Calculated properties

compound & space group & system & functional & remark & computed widest gap near the Fermi level [eV] \\
\hline
monoclinic Ga₂Cd₃GeO₈ & Cm, monoclinic & neutral Cd vacancy (site 3 of 3), periodic cell with 28 atoms & RS-DDH & doubtful & 1.241 \\